r2SCAN gives CsAl$_{3}$(Se$_{2}$O$_{5}$)$_{3}$(SeO$_{3}$)$_{2}$ (P$\bar{6}$2c) a Cs 5p orbital occupancy per atom of 6.0, an occupied Cs 5p band center relative to the valence band maximum of -6.03 eV, an Al 3p orbital occupancy per atom of 0.7, an occupied Al 3p band center relative to the valence band maximum of -4.99 eV, a Se 4p orbital occupancy per atom of 2.1 and an occupied Se 4p band center relative to the valence band maximum of -5.07 eV. r2SCAN predicts that LiSrCeS$_{3}$ (Pnma) has an average net Bader charge per Li atom of 0.86 e, an average net Bader charge per Sr atom of 1.55 e, an average net Bader charge per Ce atom of 1.90 e and an average net Bader charge per S atom of -1.44 e. r2SCAN predicts that LaAuSi2 (Cmcm) has a La 5d orbital occupancy per atom of 2.3, a band center ε_5d − E$_{F}$ of occupied La states of -2.79 eV, a La 4f orbital occupancy per atom of 0.2, a band center ε_4f − E$_{F}$ of occupied La states of -1.94 eV, an Au 5d orbital occupancy per atom of 9.6 and a band center ε_5d − E$_{F}$ of occupied Au states of -5.66 eV. r2SCAN+rVV10 shifted to the HSE06 gap predicts that NaBiCd$_{2}$Cl$_{8}$ (P2/m) has a n (λ = 589 nm, E at 38° to c) of 1.99, a real part of the refractive index at 589 nm with the electric field 38° off the a axis of 2.00 and an index of refraction along b at a wavelength of 589 nm of 2.02. r2SCAN predicts that TlSr$_{2}$SbO$_{6}$ (P2$_{1}$/c) has an energy offset between the first and second valence bands of 0.00 eV. r2SCAN gives Ag$_{3}$Sn$_{4}$ (C2/m) a volume-specific absorption cross-section σ$_{abs}$/V of a small sphere in H₂O (400–700 nm) of 12 μm²/μm³ and a volume-specific absorption cross-section σ$_{abs}$/V of a small sphere in H₂O (700–1350 nm) of 2.2 μm²/μm³. r2SCAN+U predicts that PbAc$_{2}$NiO$_{6}$ (C2/m) has an electron effective mass m* of 0.44 m_0. r2SCAN+rVV10 predicts that SrRhBi (P21/m) has a volume-specific absorption cross-section σ$_{abs}$/V of a small sphere in H₂O (400–700 nm) of 19 μm²/μm³ and a volume-specific absorption cross-section σ$_{abs}$/V of a small sphere in H₂O (700–1350 nm) of 4.2 μm²/μm³. r2SCAN gives the Mössbauer signal from 99Ru nuclei in Ta$_{5}$Ru$_{6}$Pd (Immm) a ⟨δ⟩ relative to Ru metal of -0.07 mm/s. r2SCAN+rVV10 predicts that USI3 (Imma) has a U–S nearest-neighbor distance of 2.56 Å and a U–I nearest-neighbor distance of 2.87 Å. r2SCAN+U gives AcMn$_{3}$Cr$_{4}$O$_{12}$ (Im$\bar{3}$) a Néel point of 80 K, a mean-field estimate of the ordering temperature of 137 K, a Weiss temperature of 87 K, a magnon energy bandwidth of 26 meV and a maximum magnon velocity of 8.2 km s⁻¹. r2SCAN gives V$_{5}$Mo$_{2}$ (C2/m) a bulk modulus B of 214 GPa.